DFT results

Au-Zn-Ga compound AuZnGa4 (Pmn2_1) by PBEsol → E_form -0.10 eV per atom
PdPtS2Te2 (Pm) by optB88-vdW → E_form -0.38 eV per atom
potassium titanium selenide K4TiSe4 (P-43m) by PBE (remark: doubtful: it includes the strain energy of another functional's geometry) → E_form -1.19 eV per atom
zirconium nitride ZrN (P6_3/mmc), input structure in space group P-3m1 by PBEsol → E_form -1.92 eV per atom [expt.: ZrN (Fm-3m): formation enthalpy = -365.3 kJ/mol (298.15 K)]
SeTe3VW (P3m1) by PBE (remark: doubtful: it includes the strain energy of another functional's geometry) → E_form -0.25 eV per atom
neodymium iron antimonide NdFe2Sb2 (I4/mmm) by PBE → E_form -0.28 eV per atom
ordered Ta5Ge1.5Si1.5 (Fmm2) by WC (remark: doubtful: it includes the strain energy of another functional's geometry) → E_form -0.50 eV per atom
lead zinc sulfide PbZnS2 (P-6m2) by rev-vdW-DF2 → E_form -0.51 eV per atom
lithium bismuth fluoride LiBiF4 (R-3m) by LDA → E_form -2.67 eV per atom
Ge3Si2Sn (Cm) by PBEsol (remark: doubtful: it includes the strain energy of another functional's geometry) → E_form 0.06 eV per atom
C40 Si2Ta by r2SCAN (remark: doubtful: it includes the strain energy of another functional's geometry) → E_form -0.45 eV per atom [expt.: formation enthalpy = -28 kcal/mol (C40)]
ordered InAs0.5Sb0.5 (P-4m2) by PBE+D4 → E_form -0.10 eV per atom
tungsten nitride W4N3 (I4/mmm) by PET-OMAD-S (machine-learned potential) → E_form -0.12 eV per atom
titanium nitride TiN by optB86b-vdW (remark: doubtful: it includes the strain energy of another functional's geometry) → E_form -1.98 eV per atom [expt.: formation enthalpy = -80.5 kcal/mol (face-centred cubic)]
ordered AgInSe0.5Te1.5 (Pm), Pm ordering, 50% unlike pairs by PET-MAD-S 1.6 (machine-learned potential) → E_form -0.35 eV per atom
titanium nickel silicide TiNiSi2 (P4/mmm) by PBEsol → E_form -0.60 eV per atom
ordered Hf0.5Ti0.5Si (Cmmm) by LDA → E_form -0.56 eV per atom
BaTlSiH (P3m1) by MS2 (remark: doubtful: it includes the strain energy of another functional's geometry) → E_form -0.21 eV per atom
tantalum niobium phosphide Ta2NbP3 (P-62m) by PET-OMat-S (machine-learned potential) → E_form -0.35 eV per atom
CdO7PbSi2 (C2) by PBE → E_form -1.94 eV per atom
ordered W0.5Mo0.5Si2 (P2) by LAK → E_form -0.25 eV per atom
HfTi3O8 (P2/c), P2/c order with 25% unlike pairs by PBEsol → E_form -3.26 eV per atom
Al3Ni2 (P4/mmm) by revTPSS (remark: doubtful: it includes the strain energy of another functional's geometry) → E_form -0.50 eV per atom [expt.: Al3Ni2 (δ, P-3m1): formation enthalpy = -282.6 kJ/mol]
Ba3Zr2O7 (I4/mmm) by LAK (remark: doubtful: it includes the strain energy of another functional's geometry) → E_form -3.52 eV per atom